Mg4SnTe5 (Immm) / PET-OMAD-S (machine-learned potential) / arithmetic mean of the Voigt and Reuss shear moduli 27.92 GPa / polycrystalline Young's modulus (Hill) 69.83 GPa / Poisson's ratio ν_H in the Hill approximation 0.250 / speed of sound (longitudinal, polycrystalline) 3.974 km s⁻¹ / transverse wave speed c_T in a polycrystalline solid 2.293 km s⁻¹ / Debye temperature derived from elastic moduli 253.6 K
La2Al2SeS3 (Pm, no. 6) / AM05 (remark: doubtful: the cell and its end members may not have kept one structure) / ΔE_mix vs. Pmn21 LaAlSe2 and Pmn21 LaAlS2 6.544 meV per atom
BaMgSb (I4/mmm) / SCAN / volume per atom 32.7 Å^3/atom
HfFeIrTl (F-43m, no. 216) / r²SCAN / lowest optical phonon frequency at Γ (imaginary shown as negative) 140.2 cm-1
Cu2Ga2SO3 (Cm, no. 8) / optB86b-vdW (remark: doubtful: it includes the strain energy of another functional's geometry) / heat of formation -1.12 eV atom⁻¹
Cu2TlAlSe4 (I-42m, no. 121) / GGA-PBEsol / elastic tensor component C44 32.17 GPa / Poisson's ratio ν_H in the Hill approximation 0.339 / speed of sound (longitudinal, polycrystalline) 3.942 km s⁻¹ / transverse wave speed c_T in a polycrystalline solid 1.944 km s⁻¹ / Debye temperature derived from elastic moduli 228.1 K
Na2InGaSe4 (I-42m, no. 121) / r²SCAN (remark: without LO-TO splitting) / highest optical phonon frequency at Γ 259 cm-1
BeCd2O3 (Imm2, no. 44) / HSE06 / calculated lowest direct bandgap 1.952 eV / orientationally averaged effective hole mass (harmonic average) 0.715 m0
MgCN2 (R-3m), -3% uniaxial strain along [11-20] / r²SCAN / lowest optical phonon frequency at Γ (imaginary shown as negative) 259.5 cm-1 / lattice thermal conductivity at 300 K, averaged over x, y and z 30.09 W/mK / basal-plane (⊥ c) lattice thermal conductivity at T = 300 K 28.82 W/mK / orientation-averaged phonon thermal conductivity at 300 K for isotopically pure material 31.25 W/mK
chalcopyrite CuBSe2 (I-42d), -1.5% biaxial strain in the (100) plane / HISS+SOC / volume per atom 16.5 Å^3/atom
CaNi2Zn2 (I4/mmm, no. 139) / HSE06 / density of states within about 0.2 eV of the Fermi energy 0.311 states/eV per atom
LaSc2In2N5 (C2/m, no. 12) / r²SCAN / mean bond length between the La site and its 6 nearest neighbours 2.499 Å
FrHO (Cmc21, no. 36) / r²SCAN / volume per atom 19.9 Å^3/atom
ZnAlBO4 (I-4) / GGA-PBEsol / static dielectric constant 7.0
Cs2AgBiCl6 double perovskite (Fm-3m, no. 225) / rev-vdW-DF2 / calculated electronic band gap 1.71 eV; vs measured: band gap = 2.77 eV (double perovskite)
Ga4P2AsSb (Pmm2, no. 25) / HISS / electron effective mass 0.17 m0
Hf2V3Ni (R-3m, no. 166), in the unit cell of Ta2V3Ni / vdW-DF2 / density of states within about 0.2 eV of the Fermi energy 1.024 states/eV per atom
TaWRu4Pt2 (C2/m, no. 12) / r2SCAN+SOC / volume per atom 14.6 Å^3/atom
LaZnAsN (R3m, no. 160) / r²SCAN / heat of formation -0.88 eV atom⁻¹
Ga4Al2PSb5 (P3m1, no. 156) / GGA-PBEsol (remark: without LO-TO splitting) / highest optical phonon frequency at Γ 341 cm-1
Hf2NbCN2 (Imm2) / WC (remark: doubtful: it includes the strain energy of another functional's geometry) / heat of formation -1.43 eV atom⁻¹
Sr3OTe2 (P-3m1, no. 164) / HSE06 / heat of formation -1.98 eV atom⁻¹
TiNbMoSi6 (P2, no. 3) / HSE06 / density of states within about 0.2 eV of the Fermi energy 0.256 states/eV per atom
Fe2BiSbO8 (Immm, no. 71), uniaxial [100] strain of +1.6% / r2SCAN+rVV10 (remark: doubtful) / calculated electronic band gap 0.47 eV